tetragonal GaIn₃N₄ (space group I4̄2m) was studied in r2SCAN, where its cell volume per atom equals 14.5 Å³ per atom.
Within HSE06+D3(BJ), TiZrS2Se2 (space group C2/m) (on the lattice of HfZrS2Se2) is found to have a calculated lowest direct bandgap of 0.893 eV.